Computed values

According to HSE06-D3(BJ) on r2SCAN+rVV10 geometries, a lone F atom on free-standing monolayer h-BN with a four-atom defect hole consisting of one B site and its three neighbouring sites (remark: barely checked against measurements) has an adsorption energy at the most favorable site (isolated-atom reference, positive if exothermic) of 4.05 eV, an adsorption energy vs ½ F2 at the lowest-energy site of -3.29 eV and a ΔE_trap at the deepest site (relative to a pristine-sheet adatom, negative if trapped) of -2.96 eV.

At the RPBE on rescaled r2SCAN geometries level, a pair of substitutional ruthenium (replacing rhodium) and interstitial oxygen atoms in Rh (#225) (108-site supercell, 4.20 Å apart, sharing 1 host neighbour, O beside 4 Rh) (remark: not checked against measurements) shows a binding energy (positive for attraction) of 0.038 eV.

At the RPBE on r2SCAN+rVV10 geometries level, lone gallium adatom on suspended monolayer 1H-WSe2 with one oxygen dopant replacing an Se atom of the upper face (remark: the same calculation in r2SCAN+rVV10 missed its lab check) shows an adsorption energy at the most stable site, relative to the isolated atom (positive = bound) of 0.48 eV, an E_TS (through-sheet penetration, free atom = 0) of 3.46 eV, an energy of the most strongly bound site measured from the adatom state on the pristine sheet of -0.01 eV and an energy change from an adatom on the pristine sheet to the transition state for crossing the sheet of 3.93 eV.

At the r²SCAN level, a pair of boron and carbon interstitials in Ru (#194) (96-site supercell, 2.74 Å apart, sharing 2 host neighbours, B beside 6 Ru, C beside 6 Ru) (remark: not checked against measurements; may not be converged with the cell's size) shows a binding energy (positive for attraction) of -0.232 eV.

At the RPBE on rescaled r2SCAN geometries level, an interstitial hydrogen atom paired with a substitutional sulfur atom on the molybdenum site in Mo (#229) (108-site supercell, 2.18 Å apart, sharing no host neighbours, H beside 3 Mo) (remark: not checked against measurements) shows a binding energy (positive for attraction) of 0.458 eV.

According to RPBE on rescaled r2SCAN geometries, the Cu-N pair (Cu on Ir's site and interstitial N) in Ir (Fm-3m) (108-site supercell, 1.83 Å apart, sharing no host neighbours, N beside 3 Ir) (remark: not checked against measurements) has a binding energy (positive for attraction) of 0.179 eV.

According to PBEsol on rescaled r2SCAN geometries, the Zn-F pair (Zn on Cu's site and F on Cu's site) in Cu (Fm-3m) (108-site supercell, 2.64 Å apart, on lattice sites 2.53 Å apart, sharing 2 host neighbours) (remark: the same calculation in r2SCAN missed its lab check on indium's pairs in Cu and Ag) has a binding energy (positive for attraction) of 0.090 eV.

According to RPBE on rescaled r2SCAN geometries, the F-O complex (off-center substitutional F at the Ru site, interstitial O) in AlRu (#221) (CsCl type structure, 108-site supercell, 2.50 Å apart, sharing no host neighbours, F beside 2 Al and 1 Ru, O beside 2 Al and 1 Ru) (remark: not checked against measurements; may include binding to the vacancy beside F) has a binding energy (positive for attraction) of 1.192 eV.

At the rev-vdW-DF2 on r2SCAN+rVV10 geometries level, one Sr atom on free-standing monolayer 1T-TiS2 with one S vacancy in the upper face (remark: the same calculation in r2SCAN+rVV10 missed its lab check) shows an adsorption energy at the most stable site, relative to the isolated atom (positive = bound) of 4.20 eV, an E_TS (through-sheet penetration, free atom = 0) of -1.19 eV, an energy of the most strongly bound site measured from the adatom state on the pristine sheet of 0.31 eV and an energy change from an adatom on the pristine sheet to the transition state for crossing the sheet of 3.32 eV.

At the RPBE on rescaled r2SCAN geometries level, the carbon-nitrogen complex with each atom occupying its own nickel vacancy in an off-centre position in NiSi (#62) (MnP type structure, 96-site supercell, 5.17 Å apart, on lattice sites 4.08 Å apart, sharing no host neighbours, C beside 4 Si and 1 Ni, N beside 3 Si and 1 Ni) (remark: not checked against measurements; may include binding to the vacancies beside the guests; the interaction reaches far, so further shells and periodic images may matter) shows a binding energy (positive for attraction) of 0.144 eV.

At the rev-vdW-DF2 on r2SCAN+rVV10 geometries level, one V atom on free-standing monolayer 1H-WS2 with two neighbouring empty S columns (remark: the same calculation in r2SCAN+rVV10 missed its lab check; a lower state that displaces an atom of the sheet isn't counted) shows an adsorption energy at the most stable site, relative to the isolated atom (positive = bound) of 4.54 eV and an energy of the most strongly bound site measured from the adatom state on the pristine sheet of -2.33 eV.

At the HSE06-D3(BJ) on r2SCAN+rVV10 geometries level, defect-free freestanding graphene with one F atom on it (remark: barely checked against measurements) shows an adsorption energy at the most favorable site (isolated-atom reference, positive if exothermic) of 1.24 eV and an adsorption energy vs ½ F2 at the lowest-energy site of -0.48 eV.

At the RPBE on r2SCAN+rVV10 geometries level, Ca adatom on freestanding h-BN monolayer with one missing hexagonal ring (six atoms) (remark: the same calculation in r2SCAN+rVV10 missed its lab check) shows an adsorption energy at the most stable site, relative to the isolated atom (positive = bound) of 5.35 eV and an energy of the most strongly bound site measured from the adatom state on the pristine sheet of -5.45 eV.

According to r²SCAN, the C-O pair (interstitial C and interstitial O) in Co (Fm-3m) (108-site supercell, 2.58 Å apart, sharing 2 host neighbours, C beside 6 Co, O beside 6 Co, antiparallel moments) (remark: not checked against measurements; r2SCAN overstates cobalt's moment) has a binding energy (positive for attraction) of 0.034 eV.

At the rev-vdW-DF2 on r2SCAN+rVV10 geometries level, lone hafnium atom on a free-standing one-layer 1H-WSe2 membrane with a top-side Se vacancy dimer (remark: the same calculation in r2SCAN+rVV10 missed its lab check) shows an adsorption energy at the most stable site, relative to the isolated atom (positive = bound) of 6.46 eV, an E_TS (through-sheet penetration, free atom = 0) of -2.17 eV, an energy of the most strongly bound site measured from the adatom state on the pristine sheet of -4.82 eV and an energy change from an adatom on the pristine sheet to the transition state for crossing the sheet of -0.53 eV.

According to HSE06-D3(BJ) on r2SCAN+rVV10 geometries, one Si atom on free-standing monolayer h-BN, single B vacancy with 3 rim atoms replaced by O (remark: barely checked against measurements) has an adsorption energy at the most favorable site (isolated-atom reference, positive if exothermic) of 0.76 eV and a ΔE_trap at the deepest site (relative to a pristine-sheet adatom, negative if trapped) of 0.02 eV.